Simulation summary

At the DFT (PBEsol) level, Ni incorporated on the Li sublattice in a sheet of LiH$_{2}$N (with 12.5% nickel) (remark: doubtful) shows an electron affinity χ of 2.12 eV.